DFT results

Ti₆In₂O [Fm3̄m, #225] / LDA (remark: doubtful: the gap is so narrow that the bands may be crossed or inverted) / theoretical band gap: 0.1 eV
TaMoRuCo₂Rh₃ [Pm, #6] / LDA / DOS near EF (about ±0.4 eV): 0.850 states/eV per atom
LaPt2ZnSi [P4/nmm], (100) surface, 4.2 Å film / PET-MAD-S 1.6 (machine-learned potential) / γ_surf: 1.2 J m-2
TiMo₃S₄Se₄ [P3m1, #156], neutral Se vacancy defect (Vac_Se) (site 1 of 4), 36-atom cell / SCAN+rVV10 / DOS near EF (about ±0.4 eV): 0.176 states/eV per atom
TiNbWAl [F4̄3m, #216], neutral W on the Ti site (W_Ti), 32-atom cell, from the pure elements / PET-OMAD-S (machine-learned potential) / formation energy E_f: 1.0 eV
Hf₆GaSb₂ [P6̄2m, #189] / MACE-MPA-0 (machine-learned potential) / min. optical phonon freq. at Γ (imag. as negative): 63.80 cm⁻¹
MgBrAt [C2/m, #12] / r²SCAN+D4 / theoretical largest energy gap near the Fermi level: 3.281 eV / theoretical E_LUMO − E_HOMO: 3.281 eV
RhCu₂Al₄ [Cmmm, #65], substitutional Fe on the Cu site (Fe_Cu), 1 in 8 / PBEsol (remark: doubtful) / total magnetization of the cell: 0.281 μB / highest spin moment of any atom: 0.264 μB
silver gallium disulfide (AgGaS₂) [Pna2₁, #33], (010)-oriented surface, 7.9 Å film / r²SCAN+D3(BJ)-ATM / γ_surf: 0.5 J m-2
Hf₆In₂N [P3̄m1, #164], (0001)-oriented surface, 5.1 Å film / PET-OMAD-S (machine-learned potential) / γ_surf: 1.7 J m-2
MgRh2BiO6 [R3], neutral O vacancy (3-fold site), 40-atom cell / r²SCAN / average outward breathing displacement of the defect's nearest neighbours: 0.080 angstrom / displacement d_max of the most displaced host atom: 0.272 angstrom
CaMg4Rh [Pmma] / r²SCAN / cell parameter a: 8.677 angstrom / cell parameter along the b axis: 4.244 angstrom / c-axis length: 7.507 angstrom
LaAgOSe [P4/nmm], (101) surface, 11.2 Å film / PBEsol / electron affinity χ: 2.0 eV
Eu2Co3RuSi4 [C222] / r²SCAN / ΔHf: -0.7 eV/atom
Pd2NiGe4 [C2/m] / HSE06 / theoretical band gap: 0.0 eV
RhCo4 [P-6m2] / HSE06 / DOS near EF (about ±0.4 eV): 0.363 states/eV per atom / spin polarisation near the Fermi level: -31.58 % / highest spin moment of any atom: 2.271 μB